fcc Rh(111) / δ-Ni2Si(010) junction, listed from the bottom up, matched at 11:2 surface cells, strained by up to 1.7%, each crystal's close-packed rows turned from the last one's by 1° / DFT (r2SCAN) (remark: an idealized interface) / net charge per unit area of the bottom Rh from Bader analysis -3.1 e/nm² / net Bader charge per unit area of the upper Ni2Si 3.1 e/nm²